Calculated properties

formula  space group  theory  elastic Debye temperature θ_D [K]
Cd2MgSSe2  I-4m2  DFT (PBE)  211.6
ZrGeO4  P-421m  DFT (PBEsol)  645.5